DFT results

r²SCAN predicts that the Hf–vacancy complex (HfSi–VO) in quartz (silica) [P3221] (charge state 0) (remark: the vacancy's electrons may be shared out unevenly) has a QTAIM charge of a single Si atom 3.4 Å away from the defect centre of 3.22 e, a QTAIM charge of a single O atom 3.4 Å away from the defect centre of -1.62 e, a QTAIM charge of a single O atom 3.5 Å away from the defect centre of -1.62 e, a QTAIM charge of a single O atom 3.6 Å away from the defect centre of -1.62 e, a QTAIM charge of a single Si atom 3.7 Å away from the defect centre of 3.23 e and a QTAIM charge of a single Si atom 3.8 Å away from the defect centre of 3.22 e.

r²SCAN on r²SCAN+rVV10 geometries predicts that a surface Si atom (bonded to 3 Si, and to Nb of the adsorbate; 0.3 Å below the adsorbate-free surface's top heavy atom; one of 2 alike) beside reacted NbCl5 (split into Cl2Nb (on Si) and 3 × Cl (on Si)) on bare Si(100), with buckled dimers (p(2×2)) (coverage 0.85 per nm²) (remark: other products may be lower) has a ground-state partial charge on Si from Bader analysis of -0.19 e, a Bader charge of Si with the core hole (hole charge included) of -1.26 e and a difference between the highest and lowest initial-state Si 2p3/2 shifts of like atoms of 0.15 eV.

r²SCAN on r²SCAN+rVV10 geometries predicts that a surface Si atom (bonded to 3 N, and to C of the adsorbate; 1.2 Å below the adsorbate-free surface's top heavy atom) beside reacted AlMe2(OiPr) (split into C4H10AlFO (with F from the slab, on F) and CH3 (on Si)) on β-Si3N4(0001) with 6.0 F and 6.0 NH per nm² (coverage 0.67 per nm²) (remark: other products may be lower) has a ground-state partial charge on Si from Bader analysis of 3.01 e and a Bader charge of Si with the core hole (hole charge included) of 2.75 e.

r²SCAN predicts that the Cl–O complex (Cl_C–O_i) in 4H-silicon carbide (4H polytype, charge +1, on the C site with 4 Si at 1.89 Å, atom: Si with 3 C at 1.84 Å and 1 Cl at 2.10 Å, 2.1 Å from the defect) has a ground-state q_Bader(Si) of 2.75 e and a Δq_Bader(Si) relative to the pristine bulk of 0.01 e.

r²SCAN on r²SCAN+rVV10 geometries predicts that a surface Si atom (bonded to 3 Co and 2 Si, and to Al of the adsorbate; level with the adsorbate-free surface's top heavy atom; one of 2 alike) beside reacted AlMe2Cl (split into CH3AlCl (on Co and Si) and CH3 (on Si)) on adsorbate-free CoSi2(111) cut to expose an intact Si-Co-Si sandwich layer (areal coverage of 0.91 per square nanometer) (remark: other products may be lower) has a ground-state partial charge on Si from Bader analysis of 0.28 e and a Bader charge of Si with the core hole (hole charge included) of -0.59 e.

r²SCAN on r²SCAN+rVV10 geometries predicts that a Si atom (in SiH2; bonded to 2 H, and to 4 Cu of the surface) of reacted SiH4 (split into SiH2 (on Cu) and 2 × H (on Cu)) on adsorbate-free Cu(100) (areal coverage of 0.99 per square nanometer) (remark: other products may be lower) has a ground-state partial charge on Si from Bader analysis of 1.77 e, a Bader charge of Si with the core hole (hole charge included) of 0.69 e and a Bader electron gain ΔN of the adsorbate in response to core ionization (overestimates the transferred charge) of 1.42.